compound  symmetry  system  method  remark  result
acid dissociation [Cd(OH)(H2O)5]⁺(aq) ⇌ [Cd(OH)2(H2O)3](aq) + H2O + H⁺(aq)  -  -  r²SCAN-D4/SMD//B3LYP-D4 with no outer waters and a literature proton hydration energy  the same calculation in ωB97M-V/SMD missed its lab check; the method's mean absolute error on like measurements is 4.0 log units  pKa at 25 °C 10.5
hydroxyl-covered m-HfO2(-111) with terminal OH at 2.3/nm², bridging OH at 2.3/nm² and H2O at 2.3/nm²  -  -  r²SCAN ΔSCF on r²SCAN+rVV10 geometries  its lab check passed, but had no case like this  core-level O 1s binding energy (interior line, about 5 Å deep, from the vacuum level, calibrated to one measured line) 534.74 eV
gaseous Hf(iPr)4  -  -  PBE0-D3(BJ)  -  dipole moment 0.25 D; HOMO energy -6.37 eV; calculated HOMO-LUMO gap 5.90 eV; zero-point energy 959.4 kJ/mol; standard entropy at 298 K 659 J/(mol K); harmonic wavenumber of the strongest infrared band 3000 cm-1
aqueous conversion of [Sr(C5H7O2)(H2O)6]⁺ (dodecahedral, singlet, ligand bound by 2 carbonyl O) to [Sr(C5H7O2)(H2O)7]⁺ (tricapped trigonal prismatic, singlet, ligand bound by 2 carbonyl O)  -  balanced by liquid water; ligand, in any protonation state: acetylacetonate  LC-ωPBE-D3(BJ)/SMD//B3LYP-D4 with no outer waters  not checked against measurements  standard Gibbs energy change at 25 °C 15.1 kJ/mol
[Hf(C6H4O2)(OH)3(H2O)]- in aqueous media  -  distorted octahedral, singlet, ligand bound by 2 phenolic O; ligand, in any protonation state: catecholate  ωB97M-V/SMD//B3LYP-D4 with no outer waters  -  HOMO energy -7.434 eV; LUMO energy (may be a diffuse state) 0.770 eV; continuum solvation energy -310.9 kJ/mol; dipole moment (about the center of mass) 7.99 D
gas-phase dissociative electron attachment e⁻ + SiCl2(OEt) → SiCl2 + OEt⁻  -  -  B2GP-PLYP-D3(BJ)//ωB97X-D3(BJ)  not checked against measurements  thermochemical threshold energy at 0 K 1.50 eV
Si-I  -  Sn-vacancy complex (V_Si–Sn_Si), charge 0, spin 1, about D3d symmetry, nucleus: Si with 4 Si at 2.35 to 2.36 Å, 3.89 Å from the atom with the most spin, mean of 12 alike  HSE06  the ground state is unsure; the isotropic part lacks core polarization  principal ²⁹Si hyperfine value (smallest in size) -2.68 MHz; principal ²⁹Si hyperfine value (middle in size) -2.76 MHz; principal ²⁹Si hyperfine value (largest in size) -6.93 MHz
4H-SiC  P63mc, No. 186  Mo on the Si site, at the 2a Wyckoff position with 4 C nearest neighbours, average distance 1.88 Å  DD-RSH-CAM  -  highest stable charge 2 e; lowest stable charge -1 e
bare TiN(100)  -  reaction BuCCH → C6H9* + H* (by C-H scission, with the H going to the surface's N; BuCCH = 1-hexyne), 1.16 nm² cell  rev-vdW-DF2//r²SCAN+rVV10  not checked against measurements  reaction energy (from the separated reactants to the adsorbed products) -0.06 eV
breakdown of Al(CH3)3Cl already adsorbed on rhodium (211) into Al(CH3)2Cl* and CH3*  -  -  r²SCAN+rVV10//rev-vdW-DF2  this method puts whole depositions too far uphill; a pose with a barely broken bond is lower; the slab's lower magnetic state isn't used  reaction energy (each species adsorbed separately) -1.73 eV
amorphous Si3N4 with 4.3 NH2 and 4.3 NH per nm², carrying the product of Mo(CO)6 → Mo(CO)5* + CO  -  reaction Mo(CO)5* + H2 → Mo(CO)5(H2) (which leaves the surface), 1.16 nm² cell  r²SCAN+rVV10  one patch of a glass that a learned potential made; the slab has a lower form  Mo-H distance at the transition state (a bond that the reaction forms) 2.56 Å; Mo-N distance at the transition state (a bond that the reaction breaks) 3.15 Å; lower bound on the transition state's imaginary frequency 100 cm-1; zero-point correction to the transition-state energy (relative to the separated reactants) 0.07 eV
amorphous SiO2 with 4.1 Si-CH3 groups/nm²  -  C atom (in a molecule with no bond to the surface; bonded to 2 H, N and C; one of 4 alike) of intact adsorbed Zr(NEtMe)4, θ = 0.69 nm⁻²  PBEsol ΔSCF on r²SCAN+rVV10 geometries  its lab check passed, but had no case like this; one small patch, and a learned potential made the glass  core-level C 1s binding energy (from the vacuum level of the adsorbate-free surface, calibrated to one measured line) 290.00 eV
interstitial H near the a-Al2O3/a-InGaZn4O7 interface  -  2.2 Å from interface 1 in a-InGaZn4O7, bonded to 1 O for q = +1 and to 2 Ga for q = -1  HSE06  one site in one model; this method missed its lab check  isotropic H-1 hyperfine coupling of the atom with the most spin (charge state 0) 1006.0 MHz
clean (111) surface of copper  -  Si atom (in ClSi; bonded to Cl, and to 3 Cu of the surface) of reacted SiCl2 (split into ClSi (on Cu) and Cl (on Cu)), θ = 1.14 nm⁻²  r²SCAN ΔSCF on r²SCAN+rVV10 geometries  not checked against measurements; other products may be lower  core-level Si 2p3/2 binding-energy shift (relative to Si bonded to 2 Cl in gaseous SiCl2, after adding the adsorbate-free surface's work function) -4.75 eV; initial-state part of the Si 2p3/2 shift (relative to Si bonded to 2 Cl in gaseous SiCl2, after adding the adsorbate-free surface's work function) -0.44 eV; final-state (screening) part of the Si 2p3/2 shift (relative to Si bonded to 2 Cl in gaseous SiCl2, after adding the adsorbate-free surface's work function) -4.31 eV
the reaction NiCp(NO)(g) + 2 SiH3CH3(g) → NiSi2(s) + CpH(g) + HCHO(g) + 3/2 H2(g) + CH3(g) + NH3(g)  -  -  r²SCAN+rVV10//rev-vdW-DF2  this method missed its lab check, putting depositions too far uphill  electronic reaction energy -0.62 eV; reaction free energy with each gas at 1 bar (200 °C) -2.13 eV; reaction free energy with each gas at 1 bar (300 °C) -2.44 eV; reaction free energy with each gas at 1 bar (400 °C) -2.75 eV
In-Zn-O in the amorphous phase (In:Zn at. ratio 1:5)  -  O atom (bonded to 4 Zn; 2.83 Å from the defect) at an O vacancy holding one H (charge +1; as H on metal; the missing O was bonded to 1 In and 3 Zn; nearest metals Zn at 1.9 Å, Zn at 2.0 Å, In at 2.4 Å, Zn at 2.8 Å and Zn at 3.1 Å)  LAK on r²SCAN geometries  such values missed their lab check; a learned potential made the glass  quadrupole coupling C_Q of ¹⁷O 2.07 MHz